- alpha-quartz silicon(IV) oxide, $\mathrm{C_{O}}$-$\mathrm{C_{O}}$ complex, charge state 0: r2SCAN meta-GGA (remark: such values missed their lab check; the frozen core may make Si's shifts 10 to 20% too large) Si 2p binding-energy shift from the defect-free crystal in the initial-state approximation (average of 2 atoms 1.9 Å from the defect center) -0.26 eV, Si 2p XPS binding energy shift from the pristine host (initial-state approximation, one atom 2.6 Å away from the defect center) -0.46 eV, Si 2p XPS binding energy shift from the pristine host (initial-state approximation, one atom 3.1 Å away from the defect center) -0.05 eV, Si 2p XPS binding energy shift from the pristine host (initial-state approximation, one atom 4.7 Å away from the defect center) 0.18 eV, Si 2p XPS binding energy shift from the pristine host (initial-state approximation, one atom 5.9 Å away from the defect center) 0.17 eV
- elemental silicon-I, $\mathrm{In_{Si}}$-$\mathrm{v_{Si}}$ complex, charge state +1: r2SCAN meta-GGA (remark: such values missed their lab check; one k-point can split like atoms by about 0.3 eV; the frozen core may make Si's shifts 10 to 20% too large) initial-state Si 2p core-level binding energy shift relative to the pristine crystal, averaged over 4 atoms at 2.9 Å from the defect center (lower value of 2 inequivalent site types at that distance) 0.47 eV, mean Si 2p BE shift vs. defect-free bulk in the initial-state approximation (2 atoms 2.9 Å from the defect centre, higher-valued of 2 groups at this distance) 0.58 eV, Si 2p binding-energy shift from the defect-free crystal in the initial-state approximation (average of 3 atoms 4.0 Å from the defect center) 0.17 eV, Si 2p binding-energy shift from the defect-free crystal in the initial-state approximation (average of 6 atoms 4.8 Å from the defect center) 0.30 eV
- beta-trisilicon tetranitride, $\mathrm{O_{N}}$-$\mathrm{O_{N}}$ complex, N site (3 × Si, 1.73–1.74 Å), q = 0: r2SCAN meta-GGA (remark: such values missed their lab check; the frozen core may make Si's shifts 10 to 20% too large) Si 2p XPS binding energy shift from the pristine host (initial-state approximation, one atom 6.2 Å away from the defect center) -0.26 eV
- 4H-SiC (P63mc), P on C's site next to interstitial O, 4H polytype, charge -1, on the C site with 4 Si at 1.89 Å: r2SCAN meta-GGA (remark: such values missed their lab check; the frozen core may make Si's shifts 10 to 20% too large) Si 2p XPS binding energy shift from the pristine host (initial-state approximation, one atom 0.3 Å away from the defect center) -0.75 eV, Si 2p binding-energy shift from the defect-free crystal in the initial-state approximation (average of 2 atoms 3.0 Å from the defect center) -0.55 eV, Si 2p XPS binding energy shift from the pristine host (initial-state approximation, one atom 3.1 Å away from the defect center) -0.39 eV, Si 2p binding-energy shift from the defect-free crystal in the initial-state approximation (average of 3 atoms 3.3 Å from the defect center) -0.22 eV, Si 2p XPS binding energy shift from the pristine host (initial-state approximation, one atom 4.3 Å away from the defect center) -0.39 eV, Si 2p XPS binding energy shift from the pristine host (initial-state approximation, one atom 5.3 Å away from the defect center) -0.69 eV
- zinc-blende SiGe, $\mathrm{W_{i}}$, ordered alloy, q = 0: r2SCAN meta-GGA (remark: such values missed their lab check; one k-point can split like atoms by about 0.3 eV; the frozen core may make Si's shifts 10 to 20% too large) Si 2p XPS binding energy shift from the pristine host (initial-state approximation, one atom 2.4 Å away from the defect center) 0.19 eV, Si 2p binding-energy shift from the defect-free crystal in the initial-state approximation (average of 3 atoms 2.5 Å from the defect center) 0.21 eV, Si 2p binding-energy shift from the defect-free crystal in the initial-state approximation (average of 9 atoms 4.6 Å from the defect center) 0.05 eV
- sinoite (disilicon dinitride oxide), $\mathrm{F_{O}}$-$\mathrm{F_{O}}$ complex, charge state 0: r2SCAN meta-GGA (remark: such values missed their lab check; the frozen core may make Si's shifts 10 to 20% too large) Si 2p XPS binding energy shift from the pristine host (initial-state approximation, one atom 1.4 Å away from the defect center) -0.02 eV, Si 2p XPS binding energy shift from the pristine host (initial-state approximation, one atom 1.6 Å away from the defect center) -0.23 eV, Si 2p XPS binding energy shift from the pristine host (initial-state approximation, one atom 2.8 Å away from the defect center) 0.59 eV, Si 2p XPS binding energy shift from the pristine host (initial-state approximation, one atom 2.9 Å away from the defect center) 0.85 eV
- zircon-type hafnium(IV) silicate, $\mathrm{N_{O}}$-$\mathrm{N_{O}}$ complex, charge state 0: r2SCAN meta-GGA (remark: such values missed their lab check) Si 2p XPS binding energy shift from the pristine host (initial-state approximation, one atom 2.1 Å away from the defect center) -0.26 eV, Si 2p XPS binding energy shift from the pristine host (initial-state approximation, one atom 2.2 Å away from the defect center) -0.33 eV, initial-state O 1s BE shift vs. pristine bulk (one atom at 2.5 Å from the defect center, lower-valued of 2 distinct environments there) -0.37 eV, initial-state chemical shift of the oxygen 1s binding energy, referenced to the perfect lattice, for the atom with the higher value of 2 distinct kinds lying 2.5 Å from the centre of the defect -0.23 eV, initial-state O 1s BE shift vs. pristine bulk (one atom at 2.8 Å from the defect center, lower-valued of 2 distinct environments there) -0.20 eV, initial-state chemical shift of the oxygen 1s binding energy, referenced to the perfect lattice, for the atom with the higher value of 2 distinct kinds lying 2.8 Å from the centre of the defect -0.09 eV